Computed values

Within PBEsol ΔSCF on HSE06 geometries, a Zn atom (bonded to 1 N at 1.91 Å and 3 O at 1.92 to 2.08 Å; bonded to the added N; 0.5 Å into the amorphous InGaZnO4 from the interface) at an O vacancy with added N (charge +1; 0.3 Å into the amorphous InGaZnO4 from the interface) in a stack of amorphous SiO2 film on amorphous InGaZnO4 (remark: atoms' shifts narrowly missed their lab check; one small model of the interface; includes a wider rearrangement of the stack) is found to have a core-level Zn 2p binding-energy shift (relative to the mean line inside the amorphous InGaZnO4 without the defect) of 0.31 eV, an initial-state part of the Zn 2p shift (relative to the mean line inside the amorphous InGaZnO4 without the defect) of 0.44 eV and a final-state (screening) part of the Zn 2p shift (relative to the mean line inside the amorphous InGaZnO4 without the defect) of -0.13 eV.
Within LAK ΔSCF on r²SCAN geometries, a Zn atom (neighbours O at 1.88, 1.93 and 1.94 Å; nearest metal Zn at 3.01 Å; 2.13 Å from the defect) at an O vacancy (charge +2; the missing O was bonded to 4 Zn; nearest metals Zn at 1.8 Å, Zn at 1.9 Å, Zn at 2.0 Å, Zn at 2.1 Å and Zn at 3.0 Å) in amorphous In-Zn oxide (In:Zn = 1:3) (remark: not checked against measurements; a learned potential made the glass; without the cell's charged background, about 0.2 eV higher per unit of positive charge) is found to have a core-level Zn 2p binding-energy shift (relative to its element's mean in the defect-free film) of 0.89 eV.